r²SCAN gives BeZnSn2As4 [I-4, no. 82] a volume of 24 Å^3/atom.

r²SCAN gives the (001) surface of CoAsS [Pca21] (ending in S over Co, from the bulk band edges) a valence band maximum below the vacuum level of 5.7 eV.

r²SCAN+rVV10 with HSE06 band edges gives a Br-for-Se substitution (Br_Se) in GaSe (gallium monoselenide) [C2/m, no. 12] (4i, frac. coords. 0.04 0 0.33, growth conditions minimizing the defect's E_form) a defect formation energy of the +1 charge state for EF at the valence band edge of -0.35 eV, a defect formation energy of the 0 charge state for EF at the valence band edge of 1.54 eV, a defect formation energy of the -1 charge state for EF at the valence band edge of 2.79 eV, a defect formation energy of the -2 charge state for EF at the valence band edge of 5.31 eV and a defect formation energy of the -3 charge state for EF at the valence band edge of 7.57 eV.

r²SCAN predicts that the (111) surface of YRu2Zn20 [Fd-3m] (ending in Y over 3 Zn) has a work function φ of 3.2 eV.

r²SCAN+U gives a statistically disordered mixed crystal of Ni0.667Mg0.333Ta2O6 [P42/mnm, no. 136] a heat of mixing of 0.0 meV/atom, an interaction parameter Ω of -0.001 eV per shared site, a spin magnetisation per atom of 0.00 Bohr magnetons per atom, a mass density of 8.21 g/cm^3 and a unit-cell volume increase over the Vegard value of 0.0 %.

r²SCAN gives a (10-11) slab of beta-moly disilicide (terminated by a half-occupied layer of Si over Si) an out-of-plane displacement of outer silicon atoms (positive away from the slab centre) of -0.11 Å.

HSE06 gives a N-for-O substitution (N_O) in C10H8Cl4O6Pb [C2/c, no. 15] (crystallographic site 8f, atomic coordinates (0.12, 0.09, 0.71)) a donor level (0/+1) above Ev of 0.64 eV, a donor level (0/+1) below Ec of 4.03 eV, an acceptor level (−1/0) above Ev of 1.89 eV and an acceptor level (−1/0) below Ec of 2.79 eV.

r²SCAN gives a N-for-O substitution complexed with a N-for-O substitution (N_O–N_O) in B4 zinc monoxide (remark: the host may rearrange around N_O–N_O(+3)) a triple donor level (+2/+3) above Ev of -0.22 eV.